compound  functional  E_em [eV]
Hg–S in Ga32In4N36  HSE06 with charge correction, and PBE+U band edges corrected to HSE06  2.02
Hg-doped Al₁₂Ga₁₈In₆N₃₆  HSE06 with charge correction, and PBE+U band edges corrected to HSE06  1.93